Simulation summary

amorphous HfO2 and amorphous SiO2 between TiN(001) electrodes with 1.7 more O per nm², H on O's site (2.1 Å into the amorphous HfO2 from the electrode's outer plane; nearest its centre are H at 0.0 Å, Hf at 2.0 Å and Hf at 2.1 Å) in a stack
functional: PBEsol on r²SCAN geometries
remark: atoms' shifts narrowly missed their lab check; one small model of the interface
initial-state Ti 2p binding-energy shift caused by the defect (mean over 2 atoms 3.5 Å from the defect's centre): 0.01 eV